First-principles data

According to GFN1-xTB (tight binding), GeSi4C5 (R3m) (on the lattice of SnSi4C5) has a calculated E_g of 2.13 eV.
According to PBE, aphthitalite (K3NaS2O8) (pressurized to 5 GPa) (remark: doubtful) has a hole effective mass (harmonic mean over directions) of 3.809 m_e.